First-principles data

triclinic Co4As2P2SeS3 in No. 1 was studied in r²SCAN, where its frequency of the highest optical mode at Γ in the computed cell equals 437.8 cm^-1 and its enthalpy of mixing ΔH_mix from the R3 end members Co4P4SeS3 and Co4As4SeS3 equals 3.059 meV/atom. Within PET-MAD-S 1.6 (machine-learned potential), Hf4RhPd in P4/mmm is found to have a frequency of the lowest Γ-point optical mode (negative values denote imaginary frequencies) of 58.51 cm^-1. CuGeAsTe in R3m was studied in r2SCAN+D3(BJ)-ATM, where its mean atomic volume equals 24.2 Å³/atom. Within r2SCAN+rVV10, tetragonal ScZrRuRh in No. 99 is found to have a mean atomic volume of 16.8 Å³/atom. trigonal ZrPtSe3Te in No. 156 was studied in rVV10, where its elastic constant C33 equals 39.46 GPa, its elastic constant C44 equals 14.69 GPa and its ν_H equals 0.255. Within vdW-DF3-opt2, trigonal Al3NPAs in No. 156 (at 16 GPa) is found to have a mean atomic volume of 15.5 Å³/atom. orthorhombic Hf2PtPd in No. 65 was studied in vdW-DF-cx (remark: doubtful: it includes the strain energy of another functional's geometry), where its formation energy per atom equals -0.82 eV per atom. Within GGA-PBEsol, monoclinic Al4GeO8 in No. 12 (+1% uniaxial strain along [100]) is found to have a static dielectric constant ε_0 of 8.8.